InGaZnO₄ with an amorphous structure, 13 O atoms (those within 4 Å of the defect) at an O vacancy holding one H (charge -1; as H on metal; the missing O was bonded to 1 In, 1 Ga and 2 Zn; nearest metals Ga at 1.7 Å, Zn at 2.0 Å, Zn at 2.4 Å, In at 3.1 Å and Ga at 3.2 Å)
functional: r2SCAN meta-GGA
remark: not checked against measurements; a learned potential made the glass; it may ionize in a larger cell; metals trap two of the electrons, and in HSE06 such forms are almost never as stable as charge +1; without the cell's charged background, about 0.2 eV higher per unit of positive charge
mean O 1s binding energy shift in the initial-state approximation, relative to the same atoms without the defect: -0.08 eV